Calculated properties

Q: What does DFT-LDA give for K2CoPtF6 [P4/mmm]?
A: The largest spin moment on one atom is 2.475 μB.

Task: estimate the PBE+U result for lithium hexafluoromanganate(IV) (Li2MnF6) [P4_2/mnm].
Answer: largest spin moment on one atom 2.922 μB